CsNiO2 (space group C2/m)
functional: r2SCAN+U
effective valence band density of states (300 K): 4.2e+20 cm⁻³
splitting between the top valence band and the next same-spin band: 0.00 eV
separation of the valence-band edges of the two spin channels: 0.02 eV

TlGeVCl₆ (space group P312, No. 149)
functional: r2SCAN+U+rVV10
effective valence band density of states (300 K): 1.6e+20 cm⁻³
splitting between the top valence band and the next same-spin band: 0.51 eV
separation of the valence-band edges of the two spin channels: 0.41 eV

Rb2Cr2UTe6 (space group C2/m)
functional: r2SCAN+rVV10
effective valence band density of states (300 K): 7e+19 cm⁻³
splitting between the top valence band and the next same-spin band: 0.13 eV
separation of the valence-band edges of the two spin channels: 0.10 eV

BiCr3(BO3)4 (space group R32)
functional: r2SCAN+U
effective valence band density of states (300 K): 2.2e+19 cm⁻³
splitting between the top valence band and the next same-spin band: 0.19 eV
separation of the valence-band edges of the two spin channels: 0.82 eV

InVSbO₆ (space group C2/c, No. 15)
functional: r2SCAN+U
effective valence band density of states (300 K): 3.5e+20 cm⁻³
splitting between the top valence band and the next same-spin band: 0.00 eV
separation of the valence-band edges of the two spin channels: 1.12 eV

C₇H₁₃EuN₂O₁₂ (space group P-1, No. 2)
functional: r2SCAN+rVV10
effective valence band density of states (300 K): 3.6e+20 cm⁻³
splitting between the top valence band and the next same-spin band: 0.04 eV
separation of the valence-band edges of the two spin channels: 0.09 eV

CsLaCoCl6 (space group C2)
functional: r2SCAN+U+rVV10
effective valence band density of states (300 K): 6.5e+20 cm⁻³
splitting between the top valence band and the next same-spin band: 0.00 eV
separation of the valence-band edges of the two spin channels: 0.07 eV

Am2(CN2)Cl2 (space group C2/m)
functional: r2SCAN
effective valence band density of states (300 K): 1.1e+20 cm⁻³
splitting between the top valence band and the next same-spin band: 0.08 eV

Ag₂(HF)₂(HF₂)F₂ (space group C2/c, No. 15)
functional: r2SCAN
effective valence band density of states (300 K): 5.7e+20 cm⁻³
splitting between the top valence band and the next same-spin band: 0.00 eV
separation of the valence-band edges of the two spin channels: 0.30 eV

Ba₂EuO₃Br (space group P4/nmm, No. 129)
functional: r2SCAN
effective valence band density of states (300 K): 1.2e+20 cm⁻³
splitting between the top valence band and the next same-spin band: 0.00 eV
separation of the valence-band edges of the two spin channels: 1.11 eV

Ni(NH₂SO₃)₂·4H₂O (space group P-1, No. 2)
functional: r2SCAN+U+rVV10
effective valence band density of states (300 K): 7.2e+20 cm⁻³
splitting between the top valence band and the next same-spin band: 0.39 eV
separation of the valence-band edges of the two spin channels: 0.62 eV

MgCrF5 (space group P212121)
functional: r2SCAN+U
effective valence band density of states (300 K): 2.3e+21 cm⁻³
splitting between the top valence band and the next same-spin band: 0.00 eV
separation of the valence-band edges of the two spin channels: 1.97 eV